Computed values

rutile GeO₂ [P4₂/mnm], defect pair of an arsenic-for-germanium substitution and an arsenic-for-germanium substitution (As_{Ge}–As_{Ge}), charge +1, spin 1/2, about C2v symmetry, nucleus: Ge with 6 O at 1.85 to 1.92 Å, 2.87 Å from the atom with the most spin by r²SCAN on HSE06 geometries (remark: this charge is never the stable one) => nuclear quadrupole coupling constant CQ of ⁷³Ge 16.6 MHz, net spin within the atom's Voronoi cell 0.008 electrons
α-Al₂O₃ (0001), clean surface, ligand transfer O* + BF3 → O-BF2* + F*, which hands F to a top Al atom (originally bonded to 3 O), lateral cell area of 1.37 nm² by HSE06-D3(BJ)//r²SCAN+rVV10 (remark: not checked against measurements) => ΔE_ads before reaction (negative if bound) -1.63 eV
Cu2Al3 [P-3m1], antisite disorder, long-range order parameter 0.00, where 1 is ordered and 0 random, atoms at rest, averaged over directions by LDA + Kubo-Greenwood on PBEsol geometries (remark: not checked against measurements; the lattice partly rebuilt itself on relaxing; a cell changed shape, which a film might not allow; not fully relaxed) => residual resistivity ρ0 50.2 micro-ohm cm
reaction Zr(CH3O)(MeCp)2(CH3)* + H* → Zr(CH3O)(MeCp)2* + CH4* on Si-terminated ZrSi2(021) (axes c < a < b) by r²SCAN+rVV10//rev-vdW-DF2 (remark: the same calculation in rev-vdW-DF2 missed its lab check; the saddle is only one stage's, and another may be higher; DFT didn't follow the whole path) => Ea relative to separately adsorbed reactants 1.82 eV
rutile SnO2 [P42/mnm], Sb on Sn's site next to a vacancy of Sn, charge -2, spin 1/2, about C1 symmetry, nucleus: Sn with 6 O at 2.06 to 2.07 Å, 3.56 Å from the atom with the most spin by HSE06 (remark: not fully relaxed; the isotropic part lacks core polarization) => isotropic ¹¹⁹Sn hyperfine coupling constant A_iso 23.2 MHz, axial component b of the tin-119 hyperfine tensor (A∥ = A_iso + 2b) -0.86 MHz
polar orthorhombic (Pca21) ZrO₂ with In on 6.25% of the cation sites and compensating vacancies on 1.56% of the O sites, lattice-matched to the polar phase's (001) plane under -2% biaxial strain, own minimum-energy orientation, cation disorder from a single Zr₃₀In₂O₆₃ SQS by HSE06 on r²SCAN+rVV10 geometries (remark: not checked against measurements) => calculated band-gap energy (counting any defect levels) 4.95 eV
interstitial O near the Ge(001)/GeO₂ interface, in a-GeO₂, 0.6 Å from interface 1, bonded to 2 Ge when q = 0 and to 2 Ge when q = -2, EF − E_VBM(Ge) = 0, O₂ molecular reference by r2SCAN (remark: one site in one model; not checked against measurements) => E_f (q = -2) -0.88 eV
insertion reaction RuOF₄ + SiCl₂ → RuO(SiCl₂F)F₃ in the gas phase by r²SCAN-D4//ωB97X-D3(BJ) (remark: the same calculation in ωB97M-V missed its lab check on transition metals' reaction enthalpies; a species has a lower, rearranged form) => heat of reaction ΔH at 298 K -356.0 kJ/mol
CN adsorbed on Ir(111) precovered with 5.8 N per nm², 1.03 nm² cell by rev-vdW-DF2 => net atoms-in-molecules (AIM) charge of the adsorbate -0.40 e, change in surface work function after adsorption 0.88 eV, highest unscaled harmonic adsorbate frequency ω_max 2103 1/cm
amorphous In-Zn mixed oxide with a molar In-to-Zn ratio of 1:5, O atom (bonded to 1 In and 3 Zn; 3.86 Å from the defect) at an O vacancy holding one H (charge -1; as H on metal; the missing O was bonded to 1 In and 3 Zn; nearest metals Zn at 1.7 Å, Zn at 1.9 Å, In at 2.1 Å, Zn at 2.6 Å and Zn at 2.9 Å) by HSE06 on r²SCAN geometries (remark: such values missed their lab check; a learned potential made the glass; it may ionize in a larger cell; metals trap two of the electrons, and in HSE06 such forms are almost never as stable as charge +1) => ¹⁷O NMR quadrupolar coupling parameter C_Q -2.91 MHz
HF₂⁻-mediated Si–O bond scission in the SiO₂ model cluster Si(OH)₃-OSi(OH)F₂ in water, extra explicit waters: 3, etchant: 1 M, mechanism: associative by r²SCAN-D4/SMD//B3LYP-D4 (remark: this method missed its lab check) => log10(k_Eyring/s⁻¹) per bond at 25 °C with 1 mol/L etchant 5.6
Cu replacing Mo at the coincidence heterointerface of the tetragonal polymorph of MoSi₂, (110) face, and the Ta-terminated (0001) face of WC-prototype TaN, one solute per 0.71 nm² of interface, lattice-matched at 4:9 surface cells with a 0.1° twist, mismatch strain of 2.8% and 2.5% taken up by TaN by RPBE (remark: the same calculation in r2SCAN missed its lab check; an idealized interface, with no sites tried inside the TaN; the conductor would break within itself first) => Rice-Wang change in work of separation per solute atom, solute on the MoSi₂ fracture surface (negative if embrittling) -0.58 eV